Task: estimate the HSE06 result for tetragonal Ta12Cu3Ni (#139).
Answer: electronic DOS in a window of about ±0.4 eV centered on the Fermi energy 0.693 states/eV per atom

Task: estimate the BLYP result for tetragonal MnAuLi (#107) (spins 120° spiral).
Answer: electronic DOS in a window of about ±0.4 eV centered on the Fermi energy 0.595 states/eV per atom, largest local spin magnetic moment μ_spin 3.807 Bohr magnetons and energy difference ΔE with respect to the FM-initialised solution 81.98 meV per Mn atom

Q: What does PBEsol give for trigonal FePbTeO6 (#149)?
A: The electronic DOS in a window of about ±0.4 eV centered on the Fermi energy is 0.346 states/eV per atom, the spin polarisation near the Fermi level is -97.88 % and the largest local spin magnetic moment μ_spin is 1.647 Bohr magnetons.

Task: estimate the PBEsol result for tetragonal Fe5B2Ga (#140) (on the lattice of Fe5B2Si).
Answer: electronic DOS in a window of about ±0.4 eV centered on the Fermi energy 0.873 states/eV per atom, spin polarisation near the Fermi level -43.65 % and largest local spin magnetic moment μ_spin 1.921 Bohr magnetons